First-principles data

With DFT-r2SCAN, we obtain for an N vacancy with added 2 H near the interface of SiO2 on the polar faces of GaN (1.3 Å into the GaN from interface 1, the Ga face, (0001), of GaN against SiO2) (remark: one site in one model; the defect moves or rebonds away from this site; includes a wider rearrangement of the stack; its depth differs with its charge; not checked against measurements) a binding energy (positive if bound) relative to 2 separate atoms of interstitial H 4.8 Å into the GaN (Fermi level at the CBM of GaN) of 4.60 eV.